Calculated properties

According to r2SCAN+rVV10, the band of the bend of NH bonded to Hf and Si (one mode per cell) at the reacting site after the step N-Hf(NH2)(NEtMe)2* + NH3 → N-Hf(NH2)2(NEtMe)* + HNEtMe (earlier: Hf(NEtMe)4 binds at N-H and loses NEtMe as HNEtMe, then NH3 replaces the grafted group's NEtMe with NH2, releasing HNEtMe) on (0001) face of beta-Si$_3$N$_4$ carrying 6.0 NH$_2$ sites and 6.0 NH sites per nm² (1.5 nm² cell) (remark: not checked against measurements; the product may have lower forms) has an infrared intensity (per cell, field normal to the surface) of 100 km/mol. At the r2SCAN with HSE06 band edges level, rhenium at the aluminum position in zinc-blende aluminum phosphide (with the pure elements as reservoirs) (remark: not checked against measurements) shows a formation energy with Fermi level in mid gap of 3.43 eV and a most stable charge with Fermi level in mid gap of 0.00 e.